Simulation summary

Compound & Space group & Theory & Absorption cross section per particle volume (C_abs/V) for a small sphere immersed in water, 400 to 700 nm [μm²/μm³] & Absorption cross section per particle volume (C_abs/V) for a small sphere immersed in water, 700 to 1350 nm [μm²/μm³] \\
\hline
AgCuSe2 & C2/m & DFT (r2SCAN) & 31 & 4.1 \\
Mg₂Hf₄Zr & Cmmm, orthorhombic & DFT (r2SCAN) & 16 & 3.9 \\
ScHfFeCo & F-43m & DFT (r2SCAN) & 12 & 4.5 \\
MoMnIr6 & P4/mmm & DFT (r2SCAN) & 6.6 & 2.6 \\
Zr₃PbO & Cmcm, orthorhombic & DFT (r2SCAN) & 16 & 5.8 \\
Hf₃C₂ & R3̄m, rhombohedral & DFT (r2SCAN) & 14 & 7.9 \\
AgGa2 & P-3m1 & DFT (r2SCAN) & 5.6 & 2.4 \\
SrCu₄Ag & Cmmm, orthorhombic & DFT (r2SCAN) & 30 & 3.9 \\
LaZnGa₂Al & I4̄m2, tetragonal & DFT (r2SCAN) & 11 & 4.4 \\
Ba₂Au₂Ge & C2/m, monoclinic & DFT (r2SCAN) & 28 & 6.4 \\
BaZr₄Te₈ & R3̄m, rhombohedral & r2SCAN+rVV10 & 14 & 7.4 \\
TiIr₄Zn₂Ge & P4/mmm, tetragonal & DFT (r2SCAN) & 8.1 & 5.2 \\